First-principles data

| compound | system | theory | remark | result |
|---|---|---|---|---|
| O interstitial defect in amorphous Ga₂O₃ | at a site where it rests at charge 0 as a peroxide ion, with O bonded to Ga at 2.07 Å, Ga at 2.08 Å, and O bonded to Ga at 1.92 Å, Ga at 1.96 Å | HSE06 (relaxed in HSE06) | a learned potential made the glass; not checked against measurements, and a related check on crystals missed; one site in one model | correlation energy U including structural relaxation -0.69 eV |
| B1-phase AlN with La occupying 8.33% of cation sites | stress-free, one quasi-random Al44La4N48 cell | HSE06 on r²SCAN+rVV10 geometries | not checked against measurements | valence-band maximum relative to that of the wurtzite phase, aligned at the anions 0.00 eV; ΔCBM vs. wurtzite, anion alignment -0.08 eV |
| amorphous oxide with a metal composition of In:Ga:Zn = 2:1:3 | O atom (bonded to 2 Ga and 1 Zn at 1.85 to 1.91 Å), defect-free, quenched sample 1 | r²SCAN with semicore states | such values missed their lab check; a learned potential made the glass | ¹⁷O quadrupole coupling constant (C_Q) 4.93 MHz |
| CsCl-type RuSc | r2SCAN structure | r²SCAN + spin-orbit coupling | - | ballistic-limit conductance per cross-sectional area, current crossing the (001) plane 1.03 ×10¹⁵ S/m²; ballistic-limit conductance per cross-sectional area, current crossing the (110) plane 1.15 ×10¹⁵ S/m²; ballistic-limit conductance per cross-sectional area, current crossing the (111) plane 1.20 ×10¹⁵ S/m² |
| an O vacancy with 2 N in place of 2 O beside it near the interface of amorphous HfO2 on amorphous In2O3 | 0.0 Å into the amorphous HfO2 from interface 1 | r2SCAN | one site in one model; a lower structure may be missing; includes a wider rearrangement of the stack; an unsure charge correction; not checked against measurements | passivation reaction energy (negative if exothermic) exchanging atoms with N₂ molecules and O₂ molecules, Fermi level at mid-gap of amorphous In₂O₃ 6.66 eV |
| rutile TiO2 with 1 Si for Ti in 8 formula units | (110) film clamped to the lattice of IrO2, space group Cm, the ideal rutile cell's axes a ≤ b, single domain at 0 K and fixed strain | r²SCAN+rVV10 with PBEsol's Born charges and ε∞ | this method missed its lab check; for one orientation of the dopants; the cell is polar, so this may be a frozen ferroelectric's response; undoped rutile TiO2 comes out much too soft | min. principal dielectric constant (static) 45.5; intermediate principal value of the static permittivity tensor 62.3; max. principal static k-value 62.7 |
| CH₂CN* + O* → CHCN* + OH* step on the (110) surface of W | - | rev-vdW-DF2 | this method missed its lab check | activation energy relative to the separately adsorbed reactants 1.69 eV |
| an isolated pair of neutral Al and Re atoms | lowest electronic state found, spin-unrestricted | scalar-relativistic r²SCAN | - | number of spin-up minus spin-down electrons with the atoms 1.4 Å apart 4; number of spin-up minus spin-down electrons with the atoms 1.5 Å apart 4; number of spin-up minus spin-down electrons with the atoms 1.6 Å apart 4; number of spin-up minus spin-down electrons with the atoms 1.8 Å apart 4; number of spin-up minus spin-down electrons with the atoms 2 Å apart 4 |
| amorphous phase of InGaZnO₄ (3 K/ps quench) | H atom (neighbours Zn at 1.70 Å (which has 4 O), In at 1.82 Å (4 O); nearest O at 2.44 and 2.82 Å) at an O vacancy holding one H (charge 0; as H on metal; the missing O was bonded to 2 In, 1 Ga and 1 Zn; nearest metals In at 1.6 Å, Ga at 2.3 Å, Zn at 2.3 Å, In at 2.4 Å and Ga at 3.4 Å) | HSE06 on r²SCAN geometries | a learned potential made the glass; it may ionize in a larger cell; this form is never the stable one in HSE06 | local s spin magnetization inside the PAW sphere 0.024 electrons |
| unmodified WO₃(001) in the monoclinic phase | ordered monolayer of the carboxylic acid C7H6O2 (R-COOH → RCOO* + H*, R = phenyl, H* on a surface anion), 1.84 molecules per nm², 1 per cell | optB88-vdW on rev-vdW-DF2 geometries | not checked against measurements; protons moved, so the layer isn't quite the equation's product | SAM formation energy per molecule vs the unfunctionalized surface and gas-phase precursor (negative if exothermic) -1.58 eV |
| Ge-I | substitutional phosphorus, in its lowest form at each charge | r2SCAN | - | one third of the trace of the isotropic elastic dipole tensor, Tr(P)/3, in the +1 charge state with the Fermi energy at the valence-band edge (positive if the defect expands the lattice) -1.3 eV |
| bare RuAl (110) substrate | surface Ru atom (bonded to 6 Al and 4 Ru, and to C and Mg of the adsorbate; 0.2 Å above the adsorbate-free surface's top heavy atom; one of 2 alike) beside intact adsorbed MgCp2, coverage 1.00 per nm² | RPBE ΔSCF on r²SCAN+rVV10 geometries | its lab check passed, but had no case like this; partly dissociated, with a bond stretched by over 18%; at best metastable, as a reacted form is lower | Ru 3d5/2 core-level shift with respect to the substrate line 0.13 eV |